interstitial C at the coincidence interface of B20 CoSi(001) with two sheets of graphene, one solute per 0.77 nm² of interface, 4:15 surface-cell match, rotation angle 15°, graphene under 0.8% and -3% in-plane strain by r2SCAN+rVV10 (remark: not checked against measurements; an idealized interface, with no sites tried inside the graphene; may not be fully relaxed; the host has moments that may be an artifact; the interface was relaxed in a higher electronic state) => segregation energy of the most favorable segregation site, with respect to an interstitial site in bulk CoSi (negative for binding) -2.62 eV
interstitial O at the coincidence interface of B20 CoSi(001) with Ti(0001), one solute atom per 1.15 nm², with Ti strained 3.4% and -0.5% to fit a 6:15 surface-cell match at 0° rotation by RPBE (remark: not checked against measurements; an idealized interface, with no sites tried inside the Ti; the partner has distorted; the interface was relaxed in a higher electronic state) => segregation energy of the most favorable segregation site, with respect to an interstitial site in bulk CoSi (negative for binding) -5.70 eV
interstitial N at the coincidence interface of B20 CoSi(001) with N-terminated TiN(111), areal solute density 1/1.15 nm⁻², commensurate 6:15 surface cells, θ = 0°, ε(TiN) = 1.5%, -2.4% by RPBE (remark: not checked against measurements; an idealized interface, with no sites tried inside the TiN; the host has moments that may be an artifact; the interface was relaxed in a higher electronic state) => segregation energy of the most favorable segregation site, with respect to an interstitial site in bulk CoSi (negative for binding) -2.84 eV
interstitial B at the coincidence interface of B20 CoSi(001) with O-terminated α-quartz SiO2(0001), areal solute density 1/1.54 nm⁻², commensurate 8:7 surface cells, θ = 0°, ε(SiO2) = 2.9%, 1.8% by RPBE (remark: not checked against measurements; an idealized interface, with no sites tried inside the SiO2; the partner has distorted; the host has moments that may be an artifact; the interface was relaxed in a higher electronic state) => segregation energy of the most favorable segregation site, with respect to an interstitial site in bulk CoSi (negative for binding) -3.33 eV
interstitial H at the coincidence interface of B20 CoSi(001) with Ta-terminated WC-type TaN(0001), areal solute density 1/1.54 nm⁻², commensurate 8:21 surface cells, θ = 0°, ε(TaN) = -0.5%, -1.5% by RPBE (remark: not checked against measurements; an idealized interface, with no sites tried inside the TaN; the interface was relaxed in a higher electronic state) => segregation energy of the most favorable segregation site, with respect to an interstitial site in bulk CoSi (negative for binding) -0.85 eV
interstitial H at the coincidence interface of B20 CoSi(001) with Ru(0001), one solute atom per 0.96 nm², matched at 5:15 surface cells, rotated by 11.6°, Ru strained by 2.5% and -1.4% by DFT (PBEsol) (remark: not checked against measurements; an idealized interface, with no sites tried inside the Ru; the interface was relaxed in a higher electronic state) => segregation energy of the most favorable segregation site, with respect to an interstitial site in bulk CoSi (negative for binding) -0.71 eV